Calculated properties

* BiSbTe₃ (R3̄m), atomically thin sheet, 1-layer: PET-OMat-S+D3(BJ) (machine-learned potential) cleavage energy E_cl 0.39 J/m^2
* alpha-GeSe, atomically thin sheet, 2-layer-thick film: rev-vdW-DF2 (remark: doubtful) cleavage energy E_cl 0.47 J/m^2